Relaxed structures from a DFT study of an N vacancy near the interface of Al2SiO5 on GaN(0001)

They can include metastable forms and reference structures, such as a clean host or a free molecule. Learned potentials proposed many of the starting structures, and made any amorphous part.

A periodic cell (Al60Ga150H8N149O152Si30, net moment 1 μB), relaxed in HSE06:
549
Lattice="11.037 11.47 0 -11.92 11.47 0 0.5053 -0.5656 23.5528" pbc="T T T"
N -8.334 12.397 0.036
N 3.142 12.398 0.04
N 0.466 1.665 0.063
N 2.695 3.968 0.094
N -3.408 5.554 0.084
N -1.198 7.849 0.073
N -4.245 8.605 0.06
N 7.235 8.606 0.058
N -10.484 10.138 0.051
N 0.992 10.14 0.051
N -2.101 10.874 0.087
N 9.378 10.872 0.082
N 0.024 13.136 0.069
N 2.253 15.435 0.1
N -3.846 17.025 0.087
N -1.638 19.319 0.079
Ga 3.635 7.54 0.539
Ga -3.463 12.199 0.503
Ga 8.015 12.197 0.496
Ga -6.537 12.968 0.498
Ga 4.94 12.966 0.499
Ga 7.128 15.203 0.547
Ga 3.194 19.007 0.547
Ga -0.797 3.006 0.642
Ga 1.416 5.304 0.628
Ga -1.609 6.009 0.617
Ga -4.788 6.825 0.634
Ga -5.632 9.835 0.572
Ga 5.847 9.836 0.567
Ga -8.662 10.558 0.599
Ga 2.815 10.56 0.6
Ga -4.348 15.205 0.551
Ga -7.411 15.99 0.581
Ga 4.065 15.986 0.588
Ga 0.977 16.77 0.641
Ga -2.048 17.479 0.626
Ga -5.227 18.296 0.633
Ga 0.583 8.336 0.661
Ga -2.545 9.084 0.731
Ga -11.813 11.38 0.719
Ga -0.336 11.383 0.725
Ga -9.679 13.666 0.69
Ga 1.798 13.665 0.699
Ga -1.238 14.475 0.654
Ga 0.144 19.805 0.668
Ga -2.986 20.553 0.732
N -3.885 3.742 2.515
N -7.865 7.567 2.544
N 3.615 7.566 2.534
N -5.636 9.884 2.538
N 5.846 9.883 2.532
N -3.453 12.163 2.486
N 8.027 12.16 2.479
N -6.525 12.919 2.479
N 4.953 12.918 2.481
N -4.323 15.213 2.519
N -7.408 15.974 2.549
N -0.796 2.985 2.586
N 1.422 5.304 2.576
N -1.658 6.044 2.572
N -4.76 6.812 2.589
N 0.559 8.339 2.592
N -2.535 9.104 2.645
N -8.723 10.621 2.559
N 2.755 10.621 2.561
N -11.826 11.377 2.635
N -0.349 11.382 2.641
N -9.632 13.668 2.613
N 1.848 13.665 2.623
N -1.234 14.453 2.6
N 4.066 15.971 2.559
N 0.984 16.769 2.592
N -2.096 17.513 2.582
N -5.198 18.282 2.588
N 0.121 19.807 2.6
N -2.974 20.571 2.647
Ga 0.518 1.703 3.236
Ga -2.573 2.47 3.17
Ga 2.749 4.009 3.178
Ga -0.339 4.771 3.207
Ga -3.437 5.527 3.182
Ga -6.537 6.291 3.178
Ga 4.944 6.293 3.172
Ga 1.883 7.069 3.23
Ga -1.207 7.82 3.233
Ga -4.326 8.596 3.209
Ga 7.154 8.596 3.209
Ga -7.403 9.346 3.187
Ga 4.079 9.343 3.179
Ga -10.473 10.12 3.244
Ga 1.002 10.12 3.24
Ga -2.132 10.902 3.229
Ga 9.348 10.9 3.227
Ga -5.209 11.661 3.174
Ga 6.272 11.66 3.17
Ga -8.278 12.399 3.19
Ga 3.202 12.398 3.2
Ga -3.013 13.942 3.18
Ga -6.088 14.702 3.161
Ga 5.389 14.701 3.164
Ga 2.307 15.47 3.2
Ga -0.779 16.24 3.222
Ga -3.876 16.997 3.188
Ga 1.442 18.536 3.244
Ga -1.645 19.29 3.241
Ga 0.084 13.174 3.256
N -2.562 2.465 5.125
N 2.744 4.01 5.13
N -3.434 5.526 5.14
N -6.536 6.296 5.138
N 4.948 6.296 5.13
N 4.072 9.355 5.143
N -5.208 11.658 5.137
N 6.279 11.654 5.132
N -8.296 12.412 5.147
N -3 13.937 5.136
N -6.089 14.703 5.121
N 5.389 14.702 5.123
N -3.872 16.996 5.147
N 0.521 1.696 5.175
N -0.338 4.764 5.151
N 1.868 7.073 5.174
N -1.212 7.833 5.178
N -4.325 8.597 5.161
N 7.158 8.596 5.161
N -7.414 9.363 5.155
N -10.481 10.128 5.195
N 0.987 10.127 5.186
N -2.118 10.895 5.174
N 9.365 10.892 5.172
N 3.189 12.404 5.159
N 0.094 13.169 5.2
N 2.3 15.462 5.159
N -0.777 16.232 5.167
N 1.427 18.537 5.189
N -1.646 19.303 5.188
Ga 0.096 -0.088 5.827
Ga 2.294 2.231 5.755
Ga -0.8 2.983 5.773
Ga -3.885 3.738 5.763
Ga 4.51 4.515 5.763
Ga 1.428 5.282 5.779
Ga -1.664 6.04 5.77
Ga -4.772 6.802 5.767
Ga 6.708 6.802 5.768
Ga -7.836 7.576 5.804
Ga 3.644 7.571 5.793
Ga 0.554 8.348 5.824
Ga -2.556 9.103 5.794
Ga 8.926 9.101 5.797
Ga -5.652 9.869 5.791
Ga 5.83 9.869 5.789
Ga -8.72 10.642 5.838
Ga 2.755 10.621 5.82
Ga -0.35 11.384 5.831
Ga -3.443 12.164 5.795
Ga 8.041 12.162 5.791
Ga -6.54 12.932 5.776
Ga 4.951 12.926 5.779
Ga 1.869 13.681 5.813
Ga -1.236 14.45 5.79
Ga -4.329 15.208 5.772
Ga 4.067 15.982 5.772
Ga 0.99 16.745 5.799
Ga -2.103 17.51 5.783
Ga 0.119 19.821 5.839
N 2.251 2.264 7.696
N -0.799 2.986 7.721
N -3.883 3.732 7.716
N 4.504 4.513 7.715
N 1.425 5.297 7.724
N -1.652 6.043 7.712
N -4.775 6.797 7.717
N 6.704 6.798 7.719
N 3.646 7.565 7.739
N -2.55 9.096 7.747
N -5.655 9.867 7.743
N 5.827 9.869 7.743
N -3.438 12.16 7.743
N 8.058 12.156 7.741
N -6.566 12.935 7.73
N 4.941 12.931 7.727
N -1.23 14.448 7.74
N -4.333 15.2 7.727
N 4.059 15.982 7.725
N 0.993 16.748 7.746
N -2.09 17.512 7.726
N 0.096 -0.099 7.793
N -7.834 7.579 7.75
N 0.564 8.365 7.777
N 8.933 9.094 7.75
N 2.747 10.616 7.785
N -8.716 10.669 7.826
N -0.36 11.378 7.795
N 1.862 13.674 7.782
N 0.138 19.845 7.796
Ga -0.329 4.765 8.34
Ga -3.428 5.531 8.3
Ga -5.224 11.668 8.336
Ga 6.278 11.665 8.345
Ga -3.872 17 8.309
Ga 0.506 1.707 8.357
Ga -2.547 2.474 8.368
Ga 2.742 4.031 8.361
Ga -6.535 6.283 8.396
Ga 4.944 6.279 8.396
Ga 1.887 7.067 8.382
Ga -1.206 7.825 8.357
Ga -4.324 8.579 8.357
Ga 7.156 8.579 8.359
Ga -7.408 9.346 8.441
Ga 4.071 9.328 8.424
Ga -2.139 10.871 8.421
Ga 9.355 10.867 8.419
Ga 3.2 12.392 8.409
Ga -8.345 12.499 8.414
Ga 0.078 13.169 8.392
Ga -2.993 13.944 8.373
Ga -6.114 14.708 8.376
Ga 5.378 14.718 8.361
Ga 2.309 15.475 8.393
Ga -0.77 16.23 8.358
Ga 1.45 18.531 8.394
Ga -1.638 19.3 8.367
Ga 0.986 10.142 8.469
Ga -10.464 10.158 8.499
N -3.394 5.531 10.226
N -3.855 16.995 10.235
N 0.526 1.679 10.317
N -2.51 2.482 10.329
N 2.739 4.008 10.326
N -0.304 4.75 10.29
N 1.898 7.05 10.315
N -1.166 7.804 10.294
N -4.318 8.549 10.298
N 7.149 8.558 10.298
N -5.223 11.675 10.253
N 6.283 11.689 10.269
N -2.98 13.954 10.332
N -6.146 14.657 10.324
N 5.382 14.724 10.308
N -0.755 16.218 10.307
N 1.46 18.515 10.325
N -1.596 19.281 10.304
N 4.941 6.237 10.355
N -7.374 9.259 10.392
N 4.075 9.29 10.378
N -2.177 10.858 10.4
N 9.332 10.851 10.398
N 3.203 12.38 10.379
N 0.06 13.161 10.356
N 2.299 15.469 10.361
N 4.51 17.707 10.352
N -10.423 10.193 10.524
N 0.977 10.17 10.482
Ga 2.374 2.14 10.72
Ga -3.868 3.779 10.85
Ga -1.64 6.028 10.842
Ga -2.093 17.503 10.848
Ga 1.436 5.291 10.947
Ga -4.749 6.757 10.877
Ga 6.717 6.766 10.883
Ga 0.585 8.319 10.937
Ga -5.605 9.86 10.898
Ga 5.851 9.875 10.895
Ga 4.971 12.927 10.937
Ga 1.846 13.668 10.884
Ga -4.353 15.234 10.851
Ga 0.038 -0.068 11.032
Ga -0.746 2.998 10.954
Ga 4.491 4.477 11.031
Ga -2.557 9.012 10.995
Ga 8.918 9.014 10.996
Ga -0.439 11.405 11.042
Ga -3.497 12.183 10.957
Ga 8.017 12.178 10.956
Ga -6.61 12.81 10.976
Ga -1.228 14.47 10.975
Ga 4.062 15.96 11.042
Ga 0.987 16.762 10.962
Ga 0.164 19.798 10.95
Ga 3.641 7.508 11.104
Ga 2.817 10.585 11.107
Ga 3.208 18.952 11.113
Ga -8.542 10.528 11.279
H -2.44 8.665 12.484
H -2.895 20.123 12.482
O 2.288 2.003 12.612
O 6.015 10.329 12.608
O -5.453 10.384 12.597
O -3.893 3.812 12.698
O -1.674 5.648 12.686
O -4.62 6.383 12.663
O 0.949 8.182 12.747
O 1.793 13.552 12.745
O -4.354 15.296 12.698
O -2.132 17.137 12.692
O -5.076 17.87 12.669
O 1.191 5.451 12.849
O 7.922 12.546 12.828
O -3.568 12.559 12.826
O -6.448 13.283 12.808
O 5.025 13.278 12.798
O 0.518 19.636 12.762
O -0.373 0.367 12.879
O -0.324 3.146 12.854
O 4.136 4.135 12.901
O 3.563 7.073 12.883
O 3.294 10.445 12.878
O -0.833 11.842 12.897
O -0.821 14.62 12.88
O 3.722 15.606 12.913
O 0.728 16.909 12.861
O 3.123 18.461 12.875
O -8.136 10.091 13.02
Al 0.674 1.754 13.447
Al -4.8 13.731 13.415
Al 6.681 13.718 13.412
Al -0.325 4.816 13.478
Al -3.271 5.415 13.494
Al 0.174 13.244 13.511
Al -0.796 16.293 13.489
Al -3.729 16.893 13.497
Al -8.055 13.656 13.569
Al 3.43 13.703 13.597
Al 2.157 6.643 13.783
Al 1.706 18.098 13.787
Al 9.086 11.65 13.875
Al -2.415 11.655 13.877
O -3.339 10.094 14.003
O 8.154 10.09 14.007
Si -5.027 10.077 14.085
Si 6.467 10.065 14.091
Si 0.553 8.811 14.179
Si 0.103 20.259 14.193
Al -5.114 7.027 14.258
Al 6.342 7.019 14.272
Si 4.262 4.724 14.431
O 1.34 10.189 14.447
Si -8.602 10.687 14.422
Si 2.871 10.794 14.374
Si 3.838 16.227 14.438
O -0.98 8.873 14.484
O -10.172 10.179 14.486
O -8.438 12.261 14.535
O -1.433 20.298 14.477
O -3.342 7.029 14.6
O -5.529 8.634 14.569
O 5.963 8.633 14.615
O 3.018 12.361 14.643
O -3.804 18.483 14.617
O 5.546 5.565 14.816
Al -2.645 8.631 14.838
Al 8.823 8.612 14.842
O 5.12 17.063 14.826
O -2.704 4.476 14.871
O -3.145 15.94 14.861
O 0.863 1.717 15.123
O 2.951 5.49 15.094
O 1.163 7.529 15.067
O -4.798 13.857 15.09
O 6.7 13.856 15.086
O -7.864 14.673 15.11
O 3.661 14.713 15.131
O 2.511 16.963 15.102
O 0.72 18.983 15.079
O -5.454 11.155 15.175
O 6.051 11.168 15.161
O 0.341 13.186 15.184
O -0.272 5.246 15.253
O -0.724 16.711 15.267
O -2.203 12.222 15.456
O 9.337 12.217 15.454
O 3.562 10.28 15.833
O -7.929 10.253 15.901
Si -1.695 4.758 16.021
Si -2.153 16.223 16.026
Al 0.106 6.761 16.425
O -2.882 9.228 16.407
O 8.613 9.225 16.409
Al -0.337 18.219 16.436
Al 1.081 0.833 16.53
Al 5.181 11.087 16.642
Al 0.647 12.317 16.578
Si -5.238 13.899 16.583
Si 6.253 13.901 16.577
Al -6.311 11.092 16.666
Al 3.221 13.864 16.737
O -1.354 3.374 16.846
O -6.609 12.991 16.839
O 4.89 12.981 16.834
Al -8.283 13.892 16.759
O -1.766 6.114 16.948
O -10.698 10.6 16.915
O 0.787 10.599 16.883
O -1.82 14.837 16.853
O 1.78 3.514 16.977
Al 2.782 5.054 16.961
Al -2.426 12.821 17.005
Al 9.065 12.812 17
O 1.32 14.981 16.97
Al 2.334 16.503 16.964
O -2.222 17.578 16.954
O 6.165 15.349 17.225
O -5.308 15.351 17.226
O -9.215 12.463 17.267
O 2.273 12.46 17.3
O 1.469 6.19 17.415
O -0.303 8.167 17.38
Al 2.669 10.643 17.381
Al -8.822 10.651 17.428
O 1.028 17.651 17.424
O -0.744 19.627 17.389
O -4.137 13.075 17.54
O 7.358 13.081 17.532
Al 0.241 3.242 17.701
O 4.021 3.903 17.735
O 3.893 6.616 17.698
O 6.711 6.769 17.749
Al -0.216 14.715 17.696
O 3.568 15.349 17.74
O 3.453 18.079 17.705
O -4.765 6.771 17.753
Si -3.333 9.697 17.826
Si 8.154 9.694 17.825
O -4.945 10.134 17.777
O 6.545 10.132 17.767
O -0.159 1.39 17.857
O -0.611 12.861 17.876
Si 0.407 9.435 17.963
Si -0.042 20.894 17.982
Al -3.039 6.732 18.223
O -9.451 9.056 18.214
O 2.035 9.06 18.187
O -7.263 10.825 18.244
O 4.224 10.8 18.203
O -2.544 11.183 18.222
O 8.943 11.183 18.215
Al -3.485 18.198 18.228
Si -6.157 6.894 18.535
Si 5.32 6.897 18.532
Al 2.415 7.329 18.451
Al 1.974 18.79 18.458
Al 5.118 15.549 18.595
Al -6.35 15.557 18.597
O -3.023 8.441 18.809
O 8.455 8.438 18.811
O -0.154 4.094 19.158
Al -6.034 10.058 19.23
Al 5.449 10.059 19.215
O -0.224 10.201 19.2
Al -1.165 11.62 19.247
Al 10.32 11.62 19.242
O -0.607 15.572 19.151
O -0.681 21.657 19.217
O -2.631 5.311 19.265
O -6.506 8.302 19.281
O 4.973 8.304 19.277
O -3.084 16.78 19.276
Al -4.381 13.2 19.401
Al 7.101 13.201 19.395
O -2.311 2.545 19.462
O -2.756 14.015 19.465
O 5.374 5.584 19.557
O -5.723 14.289 19.646
O 5.756 14.286 19.644
O 4.933 17.048 19.558
Si -1.706 4.088 19.66
Si -2.152 15.559 19.664
O -4.818 11.55 19.987
O 6.662 11.55 19.975
O 2.069 6.962 20.054
O 1.627 18.426 20.062
O -0.786 0.906 20.892
O -1.233 12.372 20.9
O -6.126 10.018 21.088
O 5.348 10.024 21.077
O 1.423 2.57 21.32
O -1.346 3.818 21.288
O 2.322 4.731 21.321
O -2.09 7.303 21.317
O -10.176 11.094 21.313
O 1.299 11.098 21.316
O 7.221 13.452 21.346
O 0.976 14.041 21.328
O -1.786 15.285 21.291
O 1.879 16.198 21.331
O -2.53 18.775 21.321
O -5.129 7.49 21.363
O 6.349 7.496 21.36
O -8.552 9.039 21.38
O 2.922 9.041 21.378
O -3.444 9.84 21.358
O 8.033 9.844 21.353
O -4.257 13.457 21.35
O -7.311 14.095 21.422
O 4.166 14.097 21.422
Al -2.04 2.146 21.527
Al -5.818 5.871 21.519
Al 5.661 5.877 21.518
O 0.292 6.033 21.483
Si 2.411 6.361 21.502
O 4.046 6.683 21.511
Al -6.872 8.433 21.546
Al 4.605 8.439 21.541
O 0.23 8.651 21.467
Si -4.722 10.792 21.489
Si 6.753 10.796 21.481
Al -2.482 13.616 21.533
Si -5.681 14.41 21.519
Si 5.797 14.407 21.518
O 6.25 15.95 21.508
O -5.231 15.953 21.508
O -0.152 17.499 21.491
Si 1.971 17.827 21.51
O 3.605 18.148 21.516
O -0.207 20.116 21.471
Al 0.465 4.237 21.588
Al 0.022 15.705 21.601
Al -3.553 8.128 21.716
Al 7.927 8.132 21.714
Al 0.833 0.992 21.76
Al 3.05 3.213 21.803
Si -9.959 9.59 21.831
Si 1.517 9.594 21.83
Al 0.387 12.463 21.766
Al 2.607 14.679 21.809
Si -0.605 7.319 21.872
Si -1.045 18.787 21.877
H -2.943 5.003 22.618
H -1.593 10.229 22.623
H 9.886 10.224 22.619
H -7.881 11.831 22.571
H 3.594 11.834 22.574
H -3.378 16.474 22.621
N -4.742 11.128 23.259
N 6.734 11.129 23.254
N -2.014 1.933 23.426
N 2.312 6.529 23.375
N -2.454 13.404 23.432
N -5.606 14.164 23.422
N 5.871 14.161 23.422
N 1.872 17.996 23.383
N 0.21 4.175 23.521
N -6.008 5.716 23.542
N 5.472 5.721 23.537
N -6.85 8.74 23.508
N 4.628 8.745 23.503
N -0.231 15.644 23.534
